gamma-AlTi (No. 123) (applied [110]–[001] shear of +1.5%) was studied in r2SCAN, where its average DOS within approximately ±0.2 eV of the Fermi level equals 0.793 states/eV per atom, its average v_F equals 4.089 10⁵ m/s, its total energy per atom referenced to zero strain equals 1.409 meV per atom and its shear component of the stress tensor equals 1.870 GPa.
GeIn2S4 (C2/m) was studied in r2SCAN, where its electron effective mass equals 0.25 m_0.